| compound | case | method | remark | ¹¹⁵In NQCC (C_Q) [MHz] |
|---|---|---|---|---|
| amorphous indium-zinc oxide (2:1 In:Zn) | In atom (bonded to 5 O; 3.95 Å from the defect) at interstitial H (charge +1; as a hydroxyl; nearest metals Zn at 2.5 Å, In at 2.6 Å, In at 2.7 Å, In at 3.1 Å and Zn at 3.1 Å) | LAK on r2SCAN geometries | such values missed their lab check, which had only other elements; a learned potential made the glass; includes a lasting rearrangement of the glass | 248 |